Within r²SCAN+rVV10, a Cmce Ga (001)/I4/m Ga$_{2}$Te$_{5}$ (101) junction is found to have a shortest nearest-neighbour distance across the interface of 2.45 Å and an interface dipole potential of -0.23 eV.

a Fm$\bar{3}$m NbN (100)/P$\bar{4}$m2 Ga$_{2}$AsP (100) [zincblende (110)] junction was studied in r²SCAN+rVV10, where its shortest nearest-neighbour distance across the interface equals 2.56 Å and its interface dipole potential equals -1.84 eV.

P63/mmc Ti2AlN(0001) on R-3m Bi2Se3(0001) was studied in r²SCAN+rVV10, where its shortest nearest-neighbour distance across the interface equals 2.46 Å and its interface dipole potential equals 0.08 eV.

an I4/mmm In (110)/P$\bar{6}$m2 InSe (0001) junction was studied in r²SCAN+rVV10, where its shortest nearest-neighbour distance across the interface equals 3.39 Å and its interface dipole potential equals -0.25 eV.

Fm-3m TbTe(100) on P4mm PbTiO3(210) was studied in r²SCAN+rVV10, where its shortest nearest-neighbour distance across the interface equals 2.24 Å and its interface dipole potential equals 0.21 eV.

a P$\bar{6}$m2 WN (10$\bar{1}$2)/F$\bar{4}$3m AlAs (100) junction was studied in r²SCAN+rVV10, where its shortest nearest-neighbour distance across the interface equals 2.52 Å and its interface dipole potential equals -1.40 eV.

a Cmmm Nb$_{5}$B$_{6}$ (010)/Fm$\bar{3}$m CaF$_{2}$ (111) junction was studied in r²SCAN+rVV10, where its shortest nearest-neighbour distance across the interface equals 2.27 Å and its interface dipole potential equals 1.83 eV.

a Pm$\bar{3}$m YPd$_{3}$ (110)/P3$_{2}$21 SiO$_{2}$ (01$\bar{1}$1) junction was studied in r²SCAN+rVV10, where its shortest nearest-neighbour distance across the interface equals 2.17 Å.

Within r²SCAN+rVV10, a Fm$\bar{3}$m Fe$_{3}$Al (110)/I$\bar{4}$2d MgGeAs$_{2}$ (110) junction is found to have a shortest nearest-neighbour distance across the interface of 2.34 Å and an interface dipole potential of 0.49 eV.

a Fm$\bar{3}$m TaC (100)/P2$_{1}$/m ZrSe$_{3}$ (001) junction was studied in r²SCAN+rVV10, where its shortest nearest-neighbour distance across the interface equals 2.89 Å and its interface dipole potential equals -1.39 eV.

Within r²SCAN+rVV10, I4/mmm NbPd3(101) on P-3m1 HfS2(0001) is found to have a shortest nearest-neighbour distance across the interface of 2.37 Å and an interface dipole potential of -1.71 eV.

Pm-3m NbO(100) on F-43m SiC(110) was studied in r²SCAN+rVV10, where its shortest nearest-neighbour distance across the interface equals 1.77 Å and its interface dipole potential equals -1.32 eV.